CH3CH(CH3)CH(CH3)CH3* → CH3CH(CH3)C(CH3)CH3* + H* on Ru(0001) by rev-vdW-DF2 -> length of the breaking C-H bond in the transition state 1.62 angstrom, magnitude of the TS imaginary frequency with the slab atoms held fixed 860 cm^-1, net adsorbate charge at the transition state from Bader analysis -0.14 e, zero-point energy correction to the forward activation energy -0.17 eV
Langmuir–Hinshelwood step EtCp_ad + O_ad → cyclo[C(CH2CH2)CHCHCHCH]_ad + OH_ad on Mo(110) by rev-vdW-DF2 -> length of the breaking C-H bond in the transition state 1.60 angstrom, H···O distance in the TS geometry (bond making) 1.12 angstrom, magnitude of the TS imaginary frequency with the slab atoms held fixed 702 cm^-1, net adsorbate charge at the transition state from Bader analysis -1.97 e, zero-point energy correction to the forward activation energy -0.20 eV
C2H4* → CH2CH* + H* on Rh(211) by rev-vdW-DF2 -> length of the breaking C-H bond in the transition state 1.66 angstrom, magnitude of the TS imaginary frequency with the slab atoms held fixed 758 cm^-1, net adsorbate charge at the transition state from Bader analysis -0.16 e, zero-point energy correction to the forward activation energy -0.13 eV
CCH2CH2CHCCH2CHC* → CCH2CH2CCCH2CHC* + H* on Ir(211) by rev-vdW-DF2 -> length of the breaking C-H bond in the transition state 1.43 angstrom, magnitude of the TS imaginary frequency with the slab atoms held fixed 670 cm^-1, net adsorbate charge at the transition state from Bader analysis -0.89 e, zero-point energy correction to the forward activation energy -0.18 eV